Na2InGaSe4 [I-4] by PET-OMAD-S+D3(BJ) (machine-learned potential) (remark: doubtful: it relaxed to a cell whose proportions differ from the given one's by over 8%) => formation energy -0.76 eV/atom